Simulation summary

ZnSnP2 (P-3m1) / PBEsol / calculated E_g: 0.00 eV; vs experimental value: ZnSnP2 (chalcopyrite, I-42d): band gap = 1.45 eV
Ca2Pd3Ag14 (11-20) surface (R-3m) / r²SCAN / surface energy γ: 0.97 J m-2
GaTi2VO8 (Cmce), (010) surface / HSE06, as a correction to r2SCAN+rVV10 / ionization potential from the HSE06 hybrid functional: 8.24 eV / HSE06 electron affinity: 5.81 eV
Ba3NiZn2 (Cmcm) / r²SCAN / volume per atom: 34.8 Å3/atom